Computed values

According to HSE06, Cu on Zr's site in HfZrO4 (P-1) (an ordered alloy) has a distance from the Cu atom to its nearest neighbour, O (charge +3) of 1.77 Å, a displacement of the Cu atom from the lattice site (charge +3) of 0.92 Å, a distance from the Cu atom to its nearest neighbour, O (charge +2) of 1.78 Å, a displacement of the Cu atom from the lattice site (charge +2) of 0.72 Å, a distance from the Cu atom to its nearest neighbour, O (charge +1) of 1.90 Å and a displacement of the Cu atom from the lattice site (charge +1) of 0.62 Å.
At the r2SCAN level, a Cu-on-Zr substitution (CuZr) in tetragonal ZrO₂ (#137) (remark: this charge state isn't settled) shows a distance from the Cu atom to its nearest neighbour, O (charge +7) of 1.80 Å, a displacement of the Cu atom from the lattice site (charge +7) of 0.96 Å, a distance from the Cu atom to its nearest neighbour, O (charge +6) of 1.81 Å and a displacement of the Cu atom from the lattice site (charge +6) of 0.87 Å.
At the HSE06 level, a Cu-on-Hf substitution (CuHf) in orthorhombic HfO₂ (#29) shows a distance from the Cu atom to its nearest neighbour, O (charge +4) of 1.78 Å, a displacement of the Cu atom from the lattice site (charge +4) of 1.07 Å, a distance from the Cu atom to its nearest neighbour, O (charge +3) of 1.78 Å, a displacement of the Cu atom from the lattice site (charge +3) of 0.99 Å, a distance from the Cu atom to its nearest neighbour, O (charge +1) of 1.90 Å and a displacement of the Cu atom from the lattice site (charge +1) of 0.45 Å.
At the r2SCAN level, a Cu-on-Pb substitution (CuPb) in rhombohedral ordered PbZr₀.₅Ti₀.₅O₃ (#160) (site 3a, first coordination shell 9 × O, average site–O distance 2.77 Å) shows a distance from the Cu atom to its nearest neighbour, O (charge -3) of 2.03 Å and a displacement of the Cu atom from the lattice site (charge -3) of 1.54 Å.